Simulation summary

r²SCAN with semicore states predicts that a Ga atom (bonded to 4 O at 1.78 to 1.89 Å) in InGaZnO4 quenched into the amorphous state at 3 K ps⁻¹ (melt-quench model no. 8, without defects) (remark: such values missed their lab check; a learned potential made the glass) has a ⁷¹Ga NMR quadrupolar coupling parameter C_Q of 18.0 MHz.
r²SCAN predicts that a Ga atom (bonded to 4 O; 2.40 Å from the defect) at an O vacancy holding two H (charge +2; as one H on metal and a hydroxyl; the missing O was bonded to 2 Ga and 1 Zn; nearest metals Ga at 1.8 Å, Ga at 1.9 Å, Zn at 2.1 Å, Ga at 2.5 Å and Ga at 3.7 Å) in amorphous In-Ga-Zn-O (In:Ga:Zn = 2:1:1) (remark: such values missed their lab check; a learned potential made the glass) has a ⁷¹Ga NMR quadrupolar coupling parameter C_Q of -11.0 MHz and an asymmetry parameter of the nuclear quadrupole interaction of 0.41.
r²SCAN with semicore states gives a Ga atom (bonded to 5 O at 1.85 to 2.00 Å) in a-In-Ga-O (cation ratio In:Ga = 1:1) (melt-quench model no. 4, without defects) (remark: such values missed their lab check; a learned potential made the glass) a ⁷¹Ga NMR quadrupolar coupling parameter C_Q of -15.2 MHz.
HSE06 on r²SCAN geometries gives a Ga atom (bonded to 4 O; 1.91 Å from the defect) at an O vacancy holding one H (charge +1; as H on metal; the missing O was bonded to 2 In and 1 Ga; nearest metals Ga at 1.9 Å, In at 2.0 Å, In at 2.1 Å, Ga at 3.4 Å and In at 3.6 Å) in a-In-Ga-O (cation ratio In:Ga = 2:1) (remark: such values missed their lab check; a learned potential made the glass) a ⁷¹Ga NMR quadrupolar coupling parameter C_Q of 24.2 MHz.
HSE06 on r²SCAN geometries predicts that a Ga atom (bonded to 4 O at 1.82 to 1.91 Å) in a-Ga-Zn-O (cation ratio Ga:Zn = 1:1) (melt-quench model no. 2, without defects) (remark: such values missed their lab check; a learned potential made the glass) has a ⁷¹Ga NMR quadrupolar coupling parameter C_Q of -17.2 MHz.
LAK on r²SCAN geometries predicts that a Ga atom (bonded to 4 O; 3.66 Å from the defect) at an O vacancy (charge 0; the missing O was bonded to 3 Ga; nearest metals Ga at 1.6 Å, Ga at 1.6 Å, Ga at 2.3 Å, Ga at 3.3 Å and Ga at 3.7 Å) in amorphous Ga-Zn oxide (Ga:Zn = 5:1) (remark: such values missed their lab check; a learned potential made the glass; the sign means little, as η is near 1) has a ⁷¹Ga NMR quadrupolar coupling parameter C_Q of -16.1 MHz.
HSE06 on r²SCAN geometries predicts that a Ga atom (bonded to 4 O at 1.83 to 1.89 Å) in a-Ga-Zn-O (cation ratio Ga:Zn = 1:2) (melt-quench model no. 1, without defects) (remark: such values missed their lab check; a learned potential made the glass) has a ⁷¹Ga NMR quadrupolar coupling parameter C_Q of 17.1 MHz.
LAK on r²SCAN geometries gives a Ga atom (bonded to 4 O; to 5 O without the defect; 2.05 Å from the defect) at an O vacancy (charge +2; the missing O was bonded to 3 Ga; nearest metals Ga at 2.0 Å, Ga at 2.1 Å, Ga at 2.2 Å, Ga at 2.9 Å and Ga at 3.5 Å) in amorphous In-Ga-Zn-O (In:Ga:Zn = 1:4:1) (remark: such values missed their lab check; a learned potential made the glass; includes a lasting rearrangement of the glass; the sign means little, as η is near 1) a ⁷¹Ga NMR quadrupolar coupling parameter C_Q of 20.0 MHz.
r²SCAN gives a Ga atom (bonded to 5 O; 3.50 Å from the defect) at an O vacancy (charge 0; the missing O was bonded to 2 In and 2 Ga; nearest metals In at 1.9 Å, Ga at 2.2 Å, In at 2.3 Å, Ga at 2.4 Å and In at 2.9 Å) in amorphous In-Ga-Zn-O (In:Ga:Zn = 3:2:1) (remark: such values missed their lab check; a learned potential made the glass) a ⁷¹Ga NMR quadrupolar coupling parameter C_Q of 16.7 MHz and an asymmetry parameter of the nuclear quadrupole interaction of 0.77.
r²SCAN predicts that a Ga atom (neighbours O at 1.81, 1.82, 1.85 and 1.86 Å; nearest metal In at 3.02 Å; 2.65 Å from the defect) at interstitial H (charge +1; as a hydroxyl; nearest metals Zn at 2.5 Å, In at 2.6 Å, Ga at 2.6 Å, In at 2.7 Å and In at 3.0 Å) in amorphous In-Ga-Zn-O (In:Ga:Zn = 4:1:1) (remark: such values missed their lab check; a learned potential made the glass) has a ⁷¹Ga NMR quadrupolar coupling parameter C_Q of 17.5 MHz and an asymmetry parameter of the nuclear quadrupole interaction of 0.74.
HSE06 on r²SCAN geometries gives a Ga atom (bonded to 4 O at 1.80 to 1.84 Å) in amorphous form of Ga2O3 (melt-quench model no. 1, without defects) (remark: such values missed their lab check; a learned potential made the glass; the sign means little, as η is near 1) a ⁷¹Ga NMR quadrupolar coupling parameter C_Q of -6.2 MHz.
HSE06 on r²SCAN geometries gives a Ga atom (bonded to 4 O; 3.38 Å from the defect) at interstitial H (charge +1; as a hydroxyl; nearest metals Ga at 2.4 Å, Zn at 2.5 Å, Ga at 2.9 Å, In at 3.0 Å and In at 3.0 Å) in amorphous In-Ga-Zn-O (In:Ga:Zn = 1:3:2) (remark: such values missed their lab check; a learned potential made the glass) a ⁷¹Ga NMR quadrupolar coupling parameter C_Q of -13.0 MHz.